crystal; method; remark; hole barrier height [eV]
crystalline CrW on amorphous ZrO2; r2SCAN with HSE06 band edges; "a learned potential made the glass; doubtful"; 3.853
largely disordered Lu3W on amorphous ZrO2; r2SCAN with HSE06 band edges; "a learned potential made the glass; doubtful"; 4.341
amorphous HfO2–Bi3Ir interface; r2SCAN with HSE06 band edges; "a learned potential made the glass; doubtful"; 3.522
crystalline Ta3NbC4 on amorphous ZrO2; r2SCAN with HSE06 band edges; "a learned potential made the glass; doubtful"; 3.812